DFT results

Formula  Space group  Theory  Result
NaMoSi2O6  C2/c  r2SCAN+U  electron effective mass along [10$\bar{1}$] 1.4 m_0; electron mass parallel to the b-axis 4.2 m_0; m$_e$* at 24° from the ab-plane normal 20 m_0
monoclinic MnTe  P2$_1$/m, #11  r2SCAN+rVV10  electron mass parallel to the b-axis 1.3 m_0; electron effective mass along a direction 21° from [101] 2.4 m_0; electron effective mass along a direction 2° from [10$\bar{1}$] 4.0 m_0
monoclinic C$_{12}$H$_6$Li$_2$O$_4$  P2$_1$/c, #14  r2SCAN+rVV10  electron mass parallel to the b-axis 2.0 m_0; electron effective mass m$_e$* at 10° from a 2.6 m_0; m$_e$* at 10° from the ab-plane normal 9.2 m_0
rhombohedral KLi$_6$SbO$_6$  R$\bar{3}$m, #166  DFT-r2SCAN  in-plane electron effective mass m*$_{ab}$ 0.49 m_0; electron effective mass along [001] 0.62 m_0
monoclinic Ba$_2$ScTaS$_6$  P2$_1$/c, #14  DFT-r2SCAN  m$_e$* at 3° from the ab-plane normal 0.30 m_0; electron mass parallel to the b-axis 0.48 m_0; electron effective mass m$_e$* at 3° from a 0.50 m_0
P4ON6  Pnnm  DFT-r2SCAN  electron effective mass along [001] 0.41 m_0; effective electron mass in the a direction 0.80 m_0; electron mass parallel to the b-axis 1.2 m_0
triclinic NH$_4$Zn$_4$(NH$_3$)(PO$_4$)$_3$  P$\bar{1}$, #2  DFT-r2SCAN  electron effective mass m$_e$* at 8° from a 0.48 m_0; electron effective mass at 5° from the normal to the ac plane 0.50 m_0; electron effective mass along a direction 5° from [001] 0.52 m_0
orthorhombic RbPbIF$_2$  Cmcm, #63  DFT-r2SCAN  electron effective mass along [001] 0.60 m_0; effective electron mass in the a direction 0.82 m_0; electron mass parallel to the b-axis 1.3 m_0
monoclinic RbLiInBr$_3$  P2$_1$/m, #11  r2SCAN+rVV10  conduction-band effective mass along the bc-plane normal 0.80 m_0; electron mass parallel to the b-axis 1.1 m_0; electron effective mass along [001] 4.4 m_0
C17H12N2O3  Cc  r2SCAN+rVV10  electron effective mass along a direction 18° from [10$\bar{1}$] 1.1 m_0; m$_e$* at 34° from the ab-plane normal 1.8 m_0; electron mass parallel to the b-axis 3.1 m_0
orthorhombic Mn$_2$SnO$_4$  Pbam, #55  r2SCAN+U  electron mass parallel to the b-axis 0.29 m_0; electron effective mass along [001] 0.29 m_0; effective electron mass in the a direction 0.31 m_0
RbLa2Ti2TaO10  P4mm  DFT-r2SCAN  in-plane electron effective mass m*$_{ab}$ 0.48 m_0
monoclinic Li$_6$AtBr$_5$  C2/m, #12  DFT-r2SCAN  m$_e$* at 3° from the ab-plane normal 0.34 m_0; conduction-band effective mass normal to that direction 0.35 m_0
orthorhombic NaTl$_3$Nb$_4$O$_9$(PO$_4$)$_2$  Ama2, #40  DFT-r2SCAN  electron mass parallel to the b-axis 1.3 m_0; electron effective mass along [001] 1.5 m_0; effective electron mass in the a direction 2.1 m_0
trigonal Li$_2$SrPbSb$_2$  P$\bar{3}$m1, #164  r2SCAN+rVV10  in-plane electron effective mass m*$_{ab}$ 0.24 m_0; electron effective mass along [001] 0.15 m_0
C14H21NO  P21  r2SCAN+rVV10  electron mass parallel to the b-axis 33 m_0; electron effective mass m$_e$* at 15° from a 49 m_0
monoclinic PdS$_2$O$_7$  P2$_1$/c, #14  DFT-r2SCAN  effective electron mass in the a direction 14 m_0
triclinic C$_{24}$H$_{10}$Br$_2$F$_8$N$_4$  P$\bar{1}$, #2  r2SCAN+rVV10  electron effective mass m* along a direction tilted 30° from the reciprocal axis a* 7.3 m_0; electron effective mass along a direction 6° from [11$\bar{1}$] 24 m_0; electron effective mass along a direction 13° from [011] 42 m_0
beta-Co$_2$As$_2$O$_7$  C2/m, #12  r2SCAN+U  electron effective mass along a direction 35° from [001] 0.35 m_0; electron mass parallel to the b-axis 0.40 m_0; electron effective mass m* along a direction tilted 35° from the reciprocal axis a* 0.43 m_0
orthorhombic GaAlCl$_4$  Pnna, #52  r2SCAN+rVV10  electron effective mass along [001] 0.82 m_0; electron mass parallel to the b-axis 1.5 m_0; effective electron mass in the a direction 2.1 m_0
trigonal NpCm$_2$O$_6$  P$\bar{3}$m1, #164  DFT-r2SCAN  in-plane electron effective mass m*$_{ab}$ 7.3 m_0
monoclinic Fr$_5$H$_3$Br$_2$  C2/m, #12  r2SCAN+rVV10  electron mass parallel to the b-axis 0.42 m_0; electron effective mass along a direction 2° from [10$\bar{1}$] 0.48 m_0; m$_e$* at 20° from the ab-plane normal 3.4 m_0
monoclinic Li$_2$ZnF$_4$  C2/m, #12  DFT-r2SCAN  electron mass parallel to the b-axis 0.59 m_0; m$_e$* at 15° from the ab-plane normal 0.68 m_0; electron effective mass m$_e$* at 15° from a 0.78 m_0
triclinic Na(H$_2$SO$_4$)$_3$(HSO$_4$)  P1, #1  r2SCAN+rVV10  electron effective mass at 12° from the normal to the ac plane 0.54 m_0; electron effective mass m$_e$* at 14° from a 0.57 m_0; electron effective mass along a direction 13° from [001] 0.59 m_0
triclinic C$_{18}$H$_{30}$Ag$_6$N$_4$O$_{18}$S$_2$  P$\bar{1}$, #2  r2SCAN+rVV10  electron effective mass m$_e$* at 12° from a 4.0 m_0; electron effective mass at 14° from the normal to the ac plane 7.5 m_0
rhombohedral Tl$_3$PaU$_3$S$_8$  R$\bar{3}$m, #166  r2SCAN+rVV10  in-plane electron effective mass m*$_{ab}$ 0.39 m_0; electron effective mass along [001] 3.2 m_0
monoclinic Sr$_2$Ru$_3$O$_8$  C2/m, #12  DFT-r2SCAN  electron effective mass along a direction 5° from [001] 4.1 m_0; electron mass parallel to the b-axis 20 m_0; electron effective mass m* along a direction tilted 5° from the reciprocal axis a* 21 m_0
C12H11Cl2N3Zn  P-1  r2SCAN+rVV10  electron effective mass along a direction 3° from [110] 3.2 m_0; electron effective mass along a direction 15° from [1$\bar{1}$0] 4.1 m_0; out-of-plane (⊥ ab) electron effective mass m* 46 m_0
Na3FeSe3  P21/c  DFT-r2SCAN  electron mass parallel to the b-axis 8.0 m_0; m$_e$* at 2° from the ab-plane normal 37 m_0
Rb4AuHBr2  P2/m  r2SCAN+rVV10  electron mass parallel to the b-axis 0.37 m_0; electron effective mass m* along a direction tilted 2° from the reciprocal axis a* 0.70 m_0; electron effective mass along a direction 2° from [001] 0.91 m_0
orthorhombic SrNb$_2$S$_4$  Pbcm, #57  DFT-r2SCAN  electron mass parallel to the b-axis 0.53 m_0; effective electron mass in the a direction 0.97 m_0; electron effective mass along [001] 1.0 m_0
monoclinic RbCdScS$_3$  P2$_1$/m, #11  r2SCAN+rVV10  electron mass parallel to the b-axis 0.46 m_0; effective electron mass in the a direction 1.5 m_0; out-of-plane (⊥ ab) electron effective mass m* 29 m_0